Simulation summary

We ran transition-state theory on optB88-vdW//r²SCAN+rVV10 on MoOF4 adsorbed on bare C54 TiSi₂(001) surface (1.57 nm² of surface per supercell) (remark: not checked against measurements; a lower, reacted state exists; the slab has a lower form) and found that its Arrhenius activation energy for molecular desorption (250 °C) is 2.58 eV, its log10 of the rate constant for non-dissociative desorption in s⁻¹ at 150 °C is -14.1, its log10 of the rate constant for non-dissociative desorption in s⁻¹ at 250 °C is -8.2, its log10 of the rate constant for non-dissociative desorption in s⁻¹ at 350 °C is -4.2 and its log10 of the rate constant for non-dissociative desorption in s⁻¹ at 450 °C is -1.4.
When the H + S system (two neutral atoms in free space) (lowest-energy electronic state found) is calculated with scalar-relativistic r²SCAN, the highest occupied orbital eigenvalue ε_H at 0.25 Å is -7.95 eV, the highest occupied orbital eigenvalue ε_H at 0.3 Å is -7.81 eV, the highest occupied orbital eigenvalue ε_H at 0.35 Å is -7.60 eV, the highest occupied orbital eigenvalue ε_H at 0.4 Å is -7.36 eV, the highest occupied orbital eigenvalue ε_H at 0.45 Å is -7.16 eV and the highest occupied orbital eigenvalue ε_H at 0.5 Å is -7.01 eV.
When the reaction Ru(chd)(CO)3 → C9H7O3Ru* + H* (by C-H scission; Ru(chd)(CO)3 = tricarbonyl(1,3-cyclohexadiene)ruthenium) at a full inhibitor layer of butylphosphonic acid (bound by BuPO3H2 → PC4H10O3* + ½ H2; 5.7 per nm²) on bare Ru(0001) (1.57 nm² cell, gas at 10 Pa) is calculated with transition-state theory on r²SCAN+rVV10 (remark: not checked against measurements; a surface atom is drawn up, over an unknown barrier; from a constrained structure, not a true saddle; the reference layer relaxed to a lower form; with estimated vibrations), the log10[k(250 °C)/s⁻¹] for the adsorbed precursor state reacting is -57.9.
When As in place of one Pt atom 2.3 Å below the Pt(111) surface is calculated with RPBE on rescaled rev-vdW-DF2 geometries (remark: the same calculation in rev-vdW-DF2 missed its lab check on pure metals), the ΔE_sub (As from AsH₃(g) − 3/2 H₂(g), Pt to Pt(s)) is -0.84 eV and the impurity segregation energy, E(this site) − E(same site type 4.6 Å deep) is -0.39 eV.